Computed values

When tetragonal Ag1 Hg2 In1 Te4 (I-42m, tetragonal) is calculated with r2SCAN, the thermal-conductivity-weighted median phonon mean free path at 300 K from r2SCAN BTE calculations is 43.0 nm and the four-phonon scattering rate of heat-carrying phonons normalized to their total rate at 300 K (Boltzmann equation, r2SCAN functional) is 40.3 %.
We ran r2SCAN on orthorhombic Na2 O3 V1 (Pnma, orthorhombic) and found that its thermal-conductivity-weighted median phonon mean free path at 300 K from r2SCAN BTE calculations is 4.0 nm and its four-phonon scattering rate of heat-carrying phonons normalized to their total rate at 300 K (Boltzmann equation, r2SCAN functional) is 13.8 %.
We ran r2SCAN on Y2SiTe (R-3m) and found that its thermal-conductivity-weighted median phonon mean free path at 300 K from r2SCAN BTE calculations is 42.5 nm and its four-phonon scattering rate of heat-carrying phonons normalized to their total rate at 300 K (Boltzmann equation, r2SCAN functional) is 13.6 %.
When BeCdGe2As4 (I-42m) is calculated with r²SCAN+rVV10, the thermal-conductivity-weighted median phonon mean free path at 300 K from r2SCAN BTE calculations is 221.0 nm and the four-phonon scattering rate of heat-carrying phonons normalized to their total rate at 300 K (Boltzmann equation, r2SCAN functional) is 11.5 %.
When Pr3GaSe2 (Immm) is calculated with r2SCAN, the thermal-conductivity-weighted median phonon mean free path at 300 K from r2SCAN BTE calculations is 48.6 nm and the four-phonon scattering rate of heat-carrying phonons normalized to their total rate at 300 K (Boltzmann equation, r2SCAN functional) is 9.5 %.
We ran r²SCAN+rVV10 on defect chalcopyrite manganese gallium selenide and found that its thermal-conductivity-weighted median phonon mean free path at 300 K from r2SCAN BTE calculations is 81.6 nm and its four-phonon scattering rate of heat-carrying phonons normalized to their total rate at 300 K (Boltzmann equation, r2SCAN functional) is 8.5 %.
When rhombohedral Br1 Mo3 Te3 (R-3, rhombohedral) is calculated with r²SCAN+rVV10, the thermal-conductivity-weighted median phonon mean free path at 300 K from r2SCAN BTE calculations is 120.8 nm and the four-phonon scattering rate of heat-carrying phonons normalized to their total rate at 300 K (Boltzmann equation, r2SCAN functional) is 3.4 %.
When tetragonal Ca4 Gd1 Se5 (I4/mmm, tetragonal) is calculated with r2SCAN, the thermal-conductivity-weighted median phonon mean free path at 300 K from r2SCAN BTE calculations is 44.1 nm and the four-phonon scattering rate of heat-carrying phonons normalized to their total rate at 300 K (Boltzmann equation, r2SCAN functional) is 11.7 %.